Simulation summary

cubic cadmium selenide (CdSe) (#216), stretched along [110], otherwise unconstrained; r²SCAN; d(Cd–Se) of the most stretched bond at tensile strain ε = 12.5%: 2.729 Å; d(Cd–Se) of the most stretched bond at tensile strain ε = 15%: 2.749 Å; d(Cd–Se) of the most stretched bond at tensile strain ε = 17.5%: 2.767 Å; d(Cd–Se) of the most stretched bond at tensile strain ε = 20%: 2.783 Å; d(Cd–Se) of the most stretched bond at tensile strain ε = 22.5%: 2.798 Å